First-principles data

(101) face of alpha-cristobalite SiO$_2$ carrying 4.9 hydroxyls per square nanometre as single silanols, O atom (in C4H13HfN2O; bonded to H and Hf; accepting an H bond from O) of the adsorbed product of the step O-Hf(C5H5)(NMe2)2* + H2O → O-Hf(NMe2)2(OH)* + CpH (earlier: HfCp(NMe2)3 binds at O-H and loses NMe2 as HNMe2), surface coverage 0.61 nm⁻²; r2SCAN+rVV10 (remark: the product may have lower forms); O-H bond distance 0.96 angstrom; O-Hf bond distance 2.05 angstrom; acceptor···H separation in the H bond accepted from O–H 1.85 angstrom; height h above the top non-H atom of the adsorbate-free slab 1.5 angstrom
hydroxylated m-HfO$_2$(001) at a bridging OH coverage of 7.6 nm⁻², surface O atom (bonded to H and 2 Hf, and to Sn of the adsorbate; 0.1 Å above the adsorbate-free surface's top heavy atom) beside the adsorbed product of the step O-H* + Sn(NMe2)4 → O-Sn(NMe2)3* + HNMe2, surface coverage 0.95 nm⁻²; r2SCAN+rVV10 (remark: the product may have lower forms); O-H bond distance 0.96 angstrom; minimum O–Hf bond length 2.18 angstrom; largest bonded O–Hf distance 2.34 angstrom; r(O_surf–Sn_ads) 2.20 angstrom